Calculated properties

Within TASK on r²SCAN geometries, InAlP2, P-4m2 phase, with 3.12% of P replaced by Se (6.8 × 10^20 cm^-3) (ordered alloy, periodically repeated neutral dopants, lattice constants fixed at the undoped r2SCAN values, no SOC) (remark: the same calculation in HSE06 missed its lab check; the band edge that is followed isn't the host's outermost in this method) is found to have a computed shift in bandgap energy from the undoped to the doped crystal (host-like band edges) of -0.013 eV.
Within LAK on r²SCAN+rVV10 geometries, 2H-WSe2 (space group P63/mmc) with Cl replacing 1.56% of the Se atoms (5.0×10²⁰ cm⁻³) (ordered uncharged dopants in a bulk layered crystal, r2SCAN+rVV10-optimized lattice of the undoped material, spin-orbit effects ignored) (remark: the same calculation in HSE06 missed its lab check) is found to have a computed shift in bandgap energy from the undoped to the doped crystal (host-like band edges) of -0.034 eV.
Within DFT (r2SCAN), InAlP2 (P-4m2) with Zn on 12.5% of the Al sites (1.4×10²¹ cm⁻³) (ordered alloy, periodic array of neutral dopants, at the undoped r2SCAN lattice, no spin-orbit coupling) (remark: the same calculation in HSE06 missed its lab check) is found to have a computed shift in bandgap energy from the undoped to the doped crystal (host-like band edges) of -0.007 eV.
Within LAK on r²SCAN geometries, cubic BN (F-43m) doped with Mg on 6.25% of the B sites (5.3×10²¹ cm⁻³) (neutral dopants arranged periodically, fixed undoped r2SCAN cell, without spin-orbit interaction) (remark: the same calculation in HSE06 missed its lab check) is found to have a computed shift in bandgap energy from the undoped to the doped crystal (host-like band edges) of -0.308 eV.
heavily doped BAs (F-43m) with 1.56% substitution of As by Si ([Si] = 5.7×10²⁰ cm⁻³) (neutral dopants arranged periodically, fixed undoped r2SCAN cell, without spin-orbit interaction) was studied in LAK on r²SCAN geometries (remark: the same calculation in HSE06 missed its lab check), where its computed shift in bandgap energy from the undoped to the doped crystal (host-like band edges) equals -0.041 eV.
Within TASK on r²SCAN+rVV10 geometries, 2H-MoTe2 (P63/mmc) with Ta on 4.17% of the Mo sites (5.4×10²⁰ cm⁻³) (bulk layered crystal, periodic array of neutral dopants, at the undoped r2SCAN+rVV10 lattice, no spin-orbit coupling) (remark: the same calculation in HSE06 missed its lab check) is found to have a computed shift in bandgap energy from the undoped to the doped crystal (host-like band edges) of -0.024 eV.
AlP (F-43m) with Sn on 6.25% of the Al sites (1.5×10²¹ cm⁻³) (periodic array of neutral dopants, at the undoped r2SCAN lattice, no spin-orbit coupling) was studied in TASK on r²SCAN geometries (remark: the same calculation in HSE06 missed its lab check), where its computed shift in bandgap energy from the undoped to the doped crystal (host-like band edges) equals -0.072 eV.
Within LAK on r²SCAN geometries, rutile GeO2 (P42/mnm) with Ce on 2.08% of the Ge sites (7.5×10²⁰ cm⁻³) (periodic array of neutral dopants, at the undoped r2SCAN lattice, site symmetry mmm, no spin-orbit coupling) (remark: the same calculation in HSE06 missed its lab check; another form is close in energy, and other methods may prefer it; other states lie between the host-like edges) is found to have a computed shift in bandgap energy from the undoped to the doped crystal (host-like band edges) of 0.130 eV.
heavily doped GaAs (F-43m) with 3.12% substitution of Ga by B ([B] = 6.9×10²⁰ cm⁻³) (neutral dopants arranged periodically, fixed undoped r2SCAN cell, without spin-orbit interaction) was studied in DFT (r2SCAN) (remark: the same calculation in HSE06 missed its lab check), where its computed shift in bandgap energy from the undoped to the doped crystal (host-like band edges) equals -0.106 eV.
diamond-cubic Ge (Fd-3m) with 3.12% of its atoms replaced by Cd (1.4×10²¹ cm⁻³) (periodic neutral impurities, r2SCAN lattice of the undoped host, spin-orbit coupling neglected, conduction band minimum taken at the L point) was studied in LAK on r²SCAN geometries (remark: the same calculation in HSE06 missed its lab check), where its computed shift in bandgap energy from the undoped to the doped crystal (host-like band edges) equals -0.331 eV.
Sc-doped InGaZnO4 (R3m, 11.1% of In sites substituted, 1.4×10²¹ cm⁻³) (periodically doped crystal, Ga and Zn segregated by layer, neutral dopants, cell held at the pristine r2SCAN size and shape, no spin-orbit interaction) was studied in LAK on r²SCAN geometries (remark: the same calculation in HSE06 missed its lab check), where its computed shift in bandgap energy from the undoped to the doped crystal (host-like band edges) equals 0.122 eV.
Tl-doped InGaZnO4 (R3m, 11.1% of Zn sites substituted, 1.4×10²¹ cm⁻³) (periodically doped crystal, Ga and Zn segregated by layer, neutral dopants, cell held at the pristine r2SCAN size and shape, no spin-orbit interaction) was studied in LAK on r²SCAN geometries (remark: the same calculation in HSE06 missed its lab check), where its computed shift in bandgap energy from the undoped to the doped crystal (host-like band edges) equals -0.212 eV.
Within LAK on r²SCAN geometries, heavily doped AlAs (F-43m) with 3.12% substitution of Al by Zn ([Zn] = 6.8×10²⁰ cm⁻³) (neutral dopants arranged periodically, fixed undoped r2SCAN cell, without spin-orbit interaction) (remark: the same calculation in HSE06 missed its lab check) is found to have a computed shift in bandgap energy from the undoped to the doped crystal (host-like band edges) of -0.059 eV.
Within DFT (r2SCAN), heavily doped InP (F-43m) with 1.56% substitution of In by Tl ([Tl] = 3.1×10²⁰ cm⁻³) (non-SOC calculation, ordered array of charge-neutral dopants, undoped r2SCAN+rVV10 cell parameters) (remark: the same calculation in HSE06 missed its lab check) is found to have a computed shift in bandgap energy from the undoped to the doped crystal (host-like band edges) of -0.032 eV.
Within HSE06 on r²SCAN geometries, α-Ga2O3 (R-3c) with Ti on 3.12% of the Ga sites (1.3×10²¹ cm⁻³) (periodic array of neutral dopants, at the undoped r2SCAN lattice, site symmetry 1, no spin-orbit coupling) (remark: this method missed its lab check; another form is close in energy, and other methods may prefer it; other states lie between the host-like edges) is found to have a computed shift in bandgap energy from the undoped to the doped crystal (host-like band edges) of 0.119 eV.
CdTe (F-43m) with Cu on 3.12% of the Cd sites (4.5×10²⁰ cm⁻³) (periodic array of neutral dopants, at the undoped r2SCAN+rVV10 lattice, no spin-orbit coupling) was studied in DFT (r2SCAN) (remark: the same calculation in HSE06 missed its lab check), where its computed shift in bandgap energy from the undoped to the doped crystal (host-like band edges) equals -0.102 eV.
Within LAK on r²SCAN geometries, Zn-doped GaAlAs2 (P-4m2, 6.25% of Al sites substituted, 6.8×10²⁰ cm⁻³) (ordered alloy, periodically repeated neutral dopants, lattice constants fixed at the undoped r2SCAN values, no SOC) (remark: the same calculation in HSE06 missed its lab check) is found to have a computed shift in bandgap energy from the undoped to the doped crystal (host-like band edges) of -0.065 eV.
Within DFT (r2SCAN), SnO2 (P42/mnm) with Se on 3.12% of the O sites (1.7×10²¹ cm⁻³) (periodic array of neutral dopants, at the undoped r2SCAN lattice, site symmetry m, no spin-orbit coupling) (remark: the same calculation in HSE06 missed its lab check; another form is close in energy, and other methods may prefer it; other states lie between the host-like edges) is found to have a computed shift in bandgap energy from the undoped to the doped crystal (host-like band edges) of 0.331 eV.
wz-CdS (P6_3mc) with 1.39% Br substitution on the S sublattice, 2.8×10²⁰ cm⁻³ (non-SOC calculation, ordered array of charge-neutral dopants, undoped r2SCAN+rVV10 cell parameters) was studied in TASK on r²SCAN geometries (remark: the same calculation in HSE06 missed its lab check), where its computed shift in bandgap energy from the undoped to the doped crystal (host-like band edges) equals -0.029 eV.